At the DFT (LDA) level, SrCd3O4 (Pm-3m) shows an alloy formation enthalpy from the Fm-3m parent compounds CdO and SrO of 37.50 meV/atom.